GGA-PBEsol predicts that substitutional Pb on the Sn site (Pb_{Sn}) (next to 1 Ge and 3 Sn) in Sn5Ge2Si5 (space group Pm, No. 6) (1 in 10) has a density of states within about 0.4 eV of the Fermi energy of 0.155 states/eV per atom. HSE gives Al substituting for Cd in CdZn3Se2Te2 (space group P3m1) (1 in 4) (remark: doubtful: it includes the strain energy of another functional's geometry) a substitution energy of 0.66 eV. HSE predicts that a neutral N vacancy in Ga3BNP3 (space group Amm2) (48-atom cell) has a calculated largest energy gap near the Fermi level of 0.666 eV and a calculated energy gap between occupied and unoccupied states of 0.000 eV. r2SCAN+SOC predicts that a neutral Nb-on-Ta antisite defect (Nb_{Ta}) (site 2 of 2) in NbTaAsP (space group Pc, No. 7) (32-atom cell, from the pure elements) (remark: doubtful: it includes the strain energy of another functional's geometry) has a defect formation enthalpy ΔHf of -0.25 eV. GGA-PBEsol gives a neutral N vacancy in HfZr3CN3 (space group Pm-3m) (32-atom cell) a density of states within about 0.4 eV of the Fermi energy of 0.304 states/eV per atom. r2SCAN+D3(BJ) gives a sheet of InGaSTe (space group R3m) (2 layers) a direction-averaged hole mass mh (harmonic mean) of 2.863 m0. TM gives a neutral Cu-on-Ni antisite defect (Cu_{Ni}) (site 1 of 3) in Al6Cu2Ni3Co (space group Amm2, No. 38) (24-atom cell, from the pure elements) (remark: doubtful: it includes the strain energy of another functional's geometry) a defect formation enthalpy ΔHf of 0.80 eV. GGA-PBEsol predicts that a (111) film of niobium metal (Nb) (about 11 Å thick, with Ti for the outermost Nb) has a density of states within about 0.2 eV of the Fermi energy of 1.394 states/eV per atom. HSE predicts that the (110) surface of TaNbMoMn (space group F-43m) (8.8 Å film) (remark: doubtful: it includes the strain energy of another functional's geometry) has a specific surface energy of 2.99 J/m2. r2SCAN+D3(BJ)-ATM predicts that Ga2Zn2Y (space group I4/mmm, No. 139) has a density of states within about 0.2 eV of the Fermi energy of 0.214 states/eV per atom. GGA-PBEsol predicts that a neutral Mg-on-Zn antisite defect (Mg_{Zn}) in ZnCu5Mg4 (space group P4/mmm, No. 123) (40-atom cell) has a density of states within about 0.4 eV of the Fermi energy of 0.286 states/eV per atom. r2SCAN+rVV10 predicts that substitutional Li on the Sn site (Li_{Sn}) in SnPb3Se2Te2 (space group P4mm, No. 99) (1 in 4) has a substitution energy of -1.06 eV. HSE gives the (110) surface of Ti2CrZn (space group P4/mmm) (6.5 Å film) a calculated bandgap of 0.00 eV. HSE gives a (100) film of PdYBC (about 9 Å thick (on the ordered crystal's own axes), with Pt for the outermost Pd) a density of states within about 0.2 eV of the Fermi energy of 0.193 states/eV per atom. HISS gives a Pt2FeTa(100) slab (space group I4/mmm, No. 139) (3.8 Å film) (remark: doubtful: it includes the strain energy of another functional's geometry) a specific surface energy of 2.65 J/m2. DSH predicts that CsInF3 (space group R-3) has a calculated largest energy gap near the Fermi level of 5.562 eV and a calculated energy gap between occupied and unoccupied states of 5.562 eV.